Simulation summary

At the r2SCAN, of the electrons alone, at long wavelengths level, orthorhombic Ba5Ga2Se8 (No. 64) shows a refractive index anisotropy (Δn) of 0.061 and a refractive index n of 2.386.